* hydroxylated monoclinic HfO2(001), with 7.6 bridging OH per nm², then modified (OH replaced by Cl: 0.9 per nm²), recoil ejection of HfCl from the surface, HfCl kicked as a unit along the outward surface normal, shared ligands included, bound by 5 Hf-O and 1 Cl-Hf bonds, Hf 1.80 Å below the topmost atom, 1.06 nm² supercell, T = 0 K: r2SCAN pre-kick mean Hf-O bond length to the surface 2.07 angstrom, interatomic distance in the Cl–Hf bond to the surface before momentum transfer 2.75 angstrom, Hf–Cl distance inside the group before the recoil kick 2.54 angstrom, net Bader charge on the group before the kick 1.87 e, Bader charge on the kicked Hf atom before the kick 2.55 e, mean partial charge from Bader analysis on the hafnium attached to it before momentum transfer 2.61 e